| crystal | space group | system | theory | result |
|---|---|---|---|---|
| Ac4PbBi3 | R-3m | - | r²SCAN+rVV10 | E_f -1.1 eV atom⁻¹ |
| BeICl | Cmmm | - | r²SCAN+rVV10 | D_calc 3.44 g/cc; atomisation energy per atom 3.38 eV atom⁻¹ |
| Na2AgBiBr6 | R3 | - | r²SCAN+rVV10 | volume per atom 30 Å³/atom |
| ordered Mg0.5Cd0.5S2C2N2 | I-4 | - | DD-r²SCANH with spin-orbit coupling | calculated VBM–CBM gap 6.2 eV |
| calcium metaborate (CaB2O4) | Pbcn | - | HSE06 | static relative permittivity 7 |
| NaLiIn5 | P4/mmm | - | r2SCAN | hyperbolic bandwidth 0.00 eV; CIELAB chroma 0.00; CIELAB L* 93; a* (+ red, − green) 0.00; CIELAB b* 0.00; minimum plasma energy over polarizations 6.99 eV |
| MoAsTe | P6_3/mmc | - | HSE06 | calculated VBM–CBM gap 1.0 eV |
| RbTlH2S2 | I4/m | - | r2SCAN | m_e* 0.36 mₑ |
| BaTiSi3O9 | P-6c2 | - | r2SCAN | calculated E_g^dir 3.71 eV |
| KNbS2 | P6_3/mmc | carriers: electrons | PBEsol, with the gap widened to HSE06's | high-frequency dielectric constant with the band gap corrected to the HSE06 value 9.3; static permittivity ε_s (HSE06-corrected band gap) 11.0 |
| ordered Sr0.75Ca0.25Sn4 | Imm2 | - | r2SCAN | E_f -0.3 eV atom⁻¹ |
| defect chalcopyrite zinc gallium telluride | - | - | r²SCAN+rVV10 | electron DOS mass 0.40 mₑ; effective electron mass m_n* in the direction of lowest mass 0.33 mₑ; largest principal value of the conduction-band effective mass tensor 0.45 mₑ; energy separation to the next conduction band at the CBM 0.07 eV; hole density-of-states effective mass 1.28 mₑ; hole effective mass in the lightest direction 0.48 mₑ |
| In3I2Br | P-3m1 | - | r²SCAN+rVV10 | net spin moment 0.0 Bohr magnetons per atom |
| NaMo6S8 | P-3 | - | r2SCAN | E_f -0.7 eV atom⁻¹ |
| AcTaSiO6 | P312 | - | r2SCAN | D_calc 7.44 g/cc; formation energy ΔE_cp relative to the most competing phases 91 meV/atom; atomisation energy per atom 6.96 eV atom⁻¹ |
| CsNbMoO6 | Ima2 | - | DD-r²SCANH with spin-orbit coupling | calculated VBM–CBM gap 4.5 eV |